Simulation summary

## CoSi (Fm-3m)
MACE-MPA-0 (machine-learned potential) results
structural energy difference relative to the P213 form: 733.7 meV atom⁻¹